{"formula": "AgAuY₂", "sg": "Amm2", "xc": "PBEsol", "density of states N(E) averaged over approximately EF ± 0.2 eV [states/eV per atom]": 0.794, "avg. Fermi velocity vF [10⁵ m/s]": 3.446}